Calculated properties

Q: What does r2SCAN+rVV10 give for the band of the rock of CH3 bonded to C (mixed with the twist of CH2 bonded to C and Zn; the highest in wavenumber of 5 such; one mode per cell) at the reacting site after the step ZnEt2 → ZnEt* + Et* on adsorbate-free Mo(110) (simulation cell of 1.1 nm²) (remark: the product may have lower forms)?
A: The share of the named motion in the band is 46 %.

Q: What does r2SCAN+rVV10 give for the band of the Hf-O stretch of O bonded to Hf and three Zr (mixed with the Zr-O stretch of O bonded to Hf and three Zr; Hf-O stretch of OH bonded to Hf and two Zr; one mode per cell) at the reacting site after the step O-HfCl3* + H2O → O-HfCl2(OH)* + HCl (earlier: HfCl4 binds at O-H and loses Cl as HCl) on hydroxylated m-ZrO2(-111) (4.5 μ-OH per nm²) (simulation cell of 1.3 nm²) (remark: the product may have lower forms; less sure, as it couples to atoms that were held)?
A: The share of the named motion in the band is 28 %.

Q: What does r2SCAN+rVV10 give for the band of the bend of SiH bonded to C and two Si (mixed with the C-Si stretch of SiH2 bonded to C and Si; skeletal bend at C bonded to four Si; the highest in wavenumber of 3 such; one mode per cell) at the reacting site after the step Si2H6(g) → Si2H5* + H* (at the two atoms of one dimer (bare Si and bare C)) on bare Si(001) slab with the (2×1) reconstruction (simulation cell of 2.4 nm²) (remark: the product may have lower forms)?
A: The share of the named motion in the band is 31 %.

Q: What does r2SCAN+rVV10 give for the band of the bend of OH bonded to Si (the lower in wavenumber of 2 such; 3 modes per cell) at the reacting site before the step O-H* + O-Ru(C5H5)* → (O)2Ru* + CpH (earlier: RuCp2 binds at O-H and loses Cp as CpH) on a-SiO2 (4.1 OH/nm²) (simulation cell of 1.5 nm²) (remark: one small patch, and a learned potential made the glass)?
A: The share of the named motion in the band is 63 %.

Task: estimate the r2SCAN+rVV10 result for the band of the bend of OH bonded to Ga and In (mixed with the Si-O stretch of OH bonded to Si; the lower in wavenumber of 2 such; one mode per cell) at the reacting site after the step O-SiH3* + H2O → O-SiH2(OH)* + H2 (earlier: SiH3(NiPr2) binds at O-H and loses NiPr2 as HNiPr2) on amorphous InGaZnO4 with 6.9 OH per nm² (1.2 nm² cell) (remark: one small patch, and a learned potential made the glass; the product may have lower forms).
Answer: share of the named motion in the band 27 %

Task: estimate the r2SCAN+rVV10 result for the band of the rock of NH2 bonded to Hf (one mode per cell) at the reacting site before the step N-H* + N-Hf(NH2)3* → (N)2Hf(NH2)2* + NH3 (earlier: HfCl4 binds at N-H and loses Cl as HCl, then NH3 replaces the grafted group's Cl with NH2, releasing HCl (three times)) on β-Si3N4(0001) with 6.0 NH2 and 6.0 NH per nm² (1.5 nm² cell) (remark: less sure, as it couples to atoms that were held).
Answer: share of the named motion in the band 61 %

Q: What does r2SCAN+rVV10 give for the band of the torsion of OH bonded to Hf (mixed with the bend of OH bonded to Hf; motion of the slab's own bonds; one mode per cell) at the reacting site after the step O-H* + O-Hf(OH)3* → (O)2Hf(OH)2* + H2O (earlier: HfCl4 binds at O-H and loses Cl as HCl, then H2O replaces the grafted group's Cl with OH, releasing HCl (three times)) on hydroxylated monoclinic HfO2(-111) slab carrying 2.3 bridging and 2.3 terminal OH groups per square nanometer (simulation cell of 1.3 nm²) (remark: the product may have lower forms; less sure, as it couples to atoms that were held)?
A: The share of the named motion in the band is 41 %.

Q: What does r2SCAN+rVV10 give for the band of the antisymmetric Hf-Cl stretch of Cl bonded to Hf (mixed with the skeletal bend at Ga bonded to four N; one mode per cell) at the reacting site after the step N-H* + HfCl4 → N-HfCl3* + HCl on GaN(10-10), with one NH2 on each top Ga and one H on each top N (1.0 nm² cell) (remark: the product may have lower forms; less sure, as it couples to atoms that were held)?
A: The share of the named motion in the band is 62 %.